Simulation summary

a dielectric-dependent hybrid + spin-orbit coupling predicts that the PbSnO3/Sr0.5Pb0.5Sn0.25Ti0.75O3 interface grown on Sr0.5Pb0.5Sn0.25Ti0.75O3(001) has a hole barrier from the first layer into the second of -0.264 eV, a calculated first layer's gap of 3.228 eV and a calculated second layer's gap of 2.756 eV. a dielectric-dependent hybrid + spin-orbit coupling gives the BaSnO3/LaSc0.5In0.5O3 interface grown on LaSc0.5In0.5O3(001) a hole barrier from the first layer into the second of -0.591 eV, a calculated first layer's gap of 3.239 eV and a calculated second layer's gap of 6.361 eV. a dielectric-dependent hybrid + spin-orbit coupling predicts that the SrZr0.5Ti0.5O3/BiInO3 interface grown on SrZr0.5Ti0.5O3(001) has a hole barrier from the first layer into the second of -1.052 eV, a calculated first layer's gap of 4.598 eV and a calculated second layer's gap of 3.564 eV. a dielectric-dependent hybrid + spin-orbit coupling gives β-Al1.5Ga0.5O3/β-Al0.75Ga1.25O3 on β-Al0.25Ga1.75O3(010) (remark: this method failed a lab check: barrier for holes) a hole barrier from the first layer into the second of -0.149 eV. HSE06 + spin-orbit coupling gives Ge/AlAs0.75P0.25 on GaAs(110) a hole barrier from the first layer into the second of 1.342 eV, a calculated first layer's gap of 0.711 eV and a calculated second layer's gap of 1.982 eV. HSE06 + spin-orbit coupling gives GaN/Al0.625Ga0.375N on GaN(0001) (remark: this method failed a lab check: barrier for holes) a hole barrier from the first layer into the second of 0.369 eV. a dielectric-dependent hybrid + spin-orbit coupling predicts that the LaScO3/KTaO3 interface grown on La0.5Bi0.5ScO3(001) has a hole barrier from the first layer into the second of -0.026 eV, a calculated first layer's gap of 6.178 eV and a calculated second layer's gap of 3.669 eV. a dielectric-dependent hybrid + spin-orbit coupling predicts that the La0.5Y0.5ScO3/BaTiO3 interface grown on BaTiO3(001) has a hole barrier from the first layer into the second of -0.315 eV, a calculated first layer's gap of 6.317 eV and a calculated second layer's gap of 3.187 eV. a dielectric-dependent hybrid + spin-orbit coupling gives the LaAl0.25Y0.75O3/LaScO3 interface grown on LaScO3(001) a hole barrier from the first layer into the second of 0.066 eV, a calculated first layer's gap of 6.654 eV and a calculated second layer's gap of 6.168 eV. a dielectric-dependent hybrid + spin-orbit coupling gives the KTa0.5Sb0.5O3/LaGa0.5Sc0.5O3 interface grown on GdScO3(001) a hole barrier from the first layer into the second of -0.473 eV, a calculated first layer's gap of 5.156 eV and a calculated second layer's gap of 6.584 eV. HSE06 + spin-orbit coupling predicts that the InAsP (P content 87.5%)/Zn0.125Mg0.875S0.75Te0.25 interface grown on CdS0.9375Te0.0625(110) has a hole barrier from the first layer into the second of 0.777 eV, a calculated first layer's gap of 1.231 eV and a calculated second layer's gap of 2.816 eV. a dielectric-dependent hybrid + spin-orbit coupling predicts that the KNbO3/AgNbO3 interface grown on GdScO3(001) has a hole barrier from the first layer into the second of -0.717 eV, a calculated first layer's gap of 2.932 eV and a calculated second layer's gap of 2.268 eV. a dielectric-dependent hybrid + spin-orbit coupling gives the KNbO3/BiGa0.75In0.25O3 interface grown on BiGa0.75In0.25O3(001) a hole barrier from the first layer into the second of -0.832 eV, a calculated first layer's gap of 2.959 eV and a calculated second layer's gap of 3.402 eV. a dielectric-dependent hybrid + spin-orbit coupling predicts that the Ba0.5Pb0.5Sn0.5Ti0.5O3/LaScO3 interface grown on Ba0.5Pb0.5Sn0.5Ti0.5O3(001) has a hole barrier from the first layer into the second of 0.261 eV, a calculated first layer's gap of 4.089 eV and a calculated second layer's gap of 6.184 eV. a dielectric-dependent hybrid + spin-orbit coupling gives the K0.5Ag0.5Nb0.75Sb0.25O3/KNb0.25Sb0.75O3 interface grown on KTaO3(001) a hole barrier from the first layer into the second of 0.451 eV, a calculated first layer's gap of 2.959 eV and a calculated second layer's gap of 3.078 eV. HSE06 + spin-orbit coupling gives the AlGaN (Al content 93.75%)/AlGaN (Al content 75%) interface grown on GaN(0001) (remark: this method failed a lab check: barrier for holes) a hole barrier from the first layer into the second of -0.063 eV.